Simulation summary

amorphous Sc2O3, over 5 cells of 105 atoms; r2SCAN+rVV10 (remark: a learned potential made the glass); density 3.84 g/cm³
m-HfO2 (P21/c) with Si on 12.5% of cation sites, arranged so the dopants fill neighbouring cation planes in turn, the planes normal to the polar phase's b axis, variable-cell relaxation to zero stress, Hf28Si4O64 supercell; r2SCAN+rVV10 (remark: the monoclinic phase is strongly distorted); density 9.531 g/cm^3; effective infrared-active mode frequency 341 cm⁻¹
ZrO2:Te (Pca2₁, Te on 12.5% of cation sites), fully relaxed Zr28Te4O64 supercell, one special quasi-random structure; r2SCAN+rVV10; density 6.146 g/cm^3; effective infrared-active mode frequency 281 cm⁻¹
solid Zr(C16H34N2O2)2 (C16H34N2O2 has SMILES CN(CCN(C)CC([O-])C(C)(C)C)CC([O-])C(C)(C)C), molecular crystal, sp. gr. P-1, Z_prim = 2, one ordered configuration of the disordered crystal; rev-vdW-DF2; density 1.232 g/cm^3
polar Pca2₁ ZrO2 containing La on 12.5% of cation sites together with compensating O-site vacancies on 3.12% of O sites, fully relaxed Zr28La4O62 supercell, one special quasi-random structure; r2SCAN+rVV10 (remark: the polar phase is strongly distorted); density 6.045 g/cm^3; effective infrared-active mode frequency 264 cm⁻¹
HfO2, tetragonal, S.G. P42/nmc, cation sites 3.12% Gd and 3.12% Ta, fully relaxed Hf30GdTaO64 supercell, one special quasi-random structure; r2SCAN+rVV10 (remark: the atoms moved further after the cell was relaxed, which leaves some stress); density 10.500 g/cm^3
monoclinic (P21/c) Hf0.5Zr0.5O2 with Ti on 37.5% of the cation sites, stress-free, one quasi-random Ti12Hf10Zr10O64 cell; r2SCAN+rVV10; density 6.811 g/cm^3; effective infrared-active mode frequency 327 cm⁻¹
wurtzite AlN with 8.33% Zn and 8.33% Zr on the cation sublattice, (0001) epitaxial film, 0% biaxial strain, alloy modeled by one Al40Zn4Zr4N48 SQS; r2SCAN+rVV10; density 3.785 g/cm^3; effective frequency of polar phonons polarised perpendicular to c 628 cm⁻¹; effective polar phonon frequency along the c axis 529 cm⁻¹
solid Ga2(C7H10F6NO2)2(Me)4 (C7H10F6NO2 has SMILES COCCNCC([O-])(C(F)(F)F)C(F)(F)F), molecular crystal, space group P21/c, Z = 2 in the primitive cell, hypothetical structure based on the In analogue; rev-vdW-DF2 (remark: the molecule's bonds changed as the crystal relaxed, so its structure may be wrong); density 1.747 g/cm^3; lattice parameter (unique axis) 12.094 Å
Hf0.5Zr0.5O2, tetragonal, S.G. P42/nmc, cation sites 12.5% La and 6.25% W, fully relaxed Hf13Zr13La4W2O64 supercell, one special quasi-random structure; r2SCAN+rVV10 (remark: the tetragonal cell is distorted, and is tetragonal only on average); density 7.980 g/cm^3; effective infrared-active mode frequency 244 cm⁻¹
polar Pca2₁ phase of HfO2 with 12.5 cat.% In and 12.5 cat.% Ta, fully relaxed Hf24In4Ta4O64 supercell, one special quasi-random structure; r2SCAN+rVV10; density 10.185 g/cm^3; effective infrared-active mode frequency 304 cm⁻¹
Ta (Im-3m, no. 229), randomly distributed P_Ta substitutional defects, N_defects/N_sites = 12.0/100; DFT-PBEsol (remark: the lattice partly rebuilt itself on relaxing); density 15.9 g/cm^3; volume change relative to the perfect crystal with the same number of lattice sites (uncertainty at least 0.5 percentage points) -2.7 %
In-doped wurtzite AlN with In on 16.7% of cation sites, (0001) epitaxial film, +1% biaxial strain, alloy modeled by one Al40In8N48 SQS; r2SCAN+rVV10; density 4.099 g/cm^3; effective frequency of polar phonons polarised perpendicular to c 615 cm⁻¹; effective polar phonon frequency along the c axis 570 cm⁻¹
HfO2:Si (Pca2₁, Si on 6.25% of cation sites), (001) epitaxial film, +1% biaxial strain, alloy modeled by one Hf30Si2O64 SQS; r2SCAN+rVV10 (remark: the polar phase is strongly distorted); density 9.971 g/cm^3; effective infrared-active mode frequency 284 cm⁻¹
HfO2:Sr (6.25 cat%) in the monoclinic P21/c phase with compensating V_O on 3.12% of sites, epitaxially strained to the (001) plane of the polar phase at +2% biaxial strain, in its own lowest-energy orientation, single Hf30Sr2O62 SQS; r2SCAN+rVV10; density 9.673 g/cm^3; effective infrared-active mode frequency 329 cm⁻¹
wurtzite GaN with 8.33% Be and 8.33% Sn on the cation sublattice, fully relaxed Ga40Be4Sn4N48 supercell, one special quasi-random structure; r2SCAN+rVV10; density 6.084 g/cm^3; effective frequency of polar phonons polarised perpendicular to c 542 cm⁻¹; effective polar phonon frequency along the c axis 517 cm⁻¹